{"compound": "Ge₂In₃Mg₃Ni", "space_group": "#189", "method": "GGA-PBEsol", "compression modulus [GPa]": 65}
{"compound": "P₂RuSc₆", "space_group": "#189", "method": "MACE-MPA-0 (machine-learned potential)", "compression modulus [GPa]": 93}
{"compound": "Mg4Au5Al", "space_group": "P4/mmm", "method": "MACE-MPA-0 (machine-learned potential)", "compression modulus [GPa]": 81}
{"compound": "Ag₂AlCu₄", "space_group": "#160", "method": "EAM (force field)", "compression modulus [GPa]": 117}
{"compound": "CoIr₃Nb₄Pb₄", "space_group": "#215", "method": "GGA-PBEsol", "compression modulus [GPa]": 169}
{"compound": "As₃BiPSc₅", "space_group": "#44", "method": "PET-OMat-S (machine-learned potential)", "compression modulus [GPa]": 78}
{"compound": "C₄HfMoTa₂", "space_group": "#119", "method": "GGA-PBEsol", "compression modulus [GPa]": 321}
{"compound": "HfNbS₈Sn₂", "space_group": "#6", "method": "rVV10", "compression modulus [GPa]": 36}
{"compound": "Al₃NbRu₆Ti₂", "space_group": "#164", "method": "GGA-PBEsol", "compression modulus [GPa]": 235}
{"compound": "CHf₂Se", "space_group": "#160", "method": "PET-OMAD-S (machine-learned potential)", "compression modulus [GPa]": 159}
{"compound": "CoSnZn", "space_group": "#40", "method": "MACE-MPA-0 (machine-learned potential)", "compression modulus [GPa]": 91}
{"compound": "Cd₃S₃TeZn", "space_group": "#8", "method": "PET-MAD-S 1.6 (machine-learned potential)", "compression modulus [GPa]": 54}